Computed values

When the Si-F pair (Si on Cu's site and F on Cu's site) in Cu (Fm-3m) (108-site supercell, 4.34 Å apart, on lattice sites 4.37 Å apart, sharing 1 host neighbour) is calculated with DFT-r2SCAN, the relaxation volume difference ΔΩ_rel (pair minus sum of isolated defects) is -0.2 Å^3, the maximum host-atom displacement is 0.07 Å, the Si Bader charge is 0.12 e, the nearest Si–Cu separation is 2.49 Å, the offset Δr(Si) from the lattice site is 0.01 Å and the F Bader charge is -0.75 e.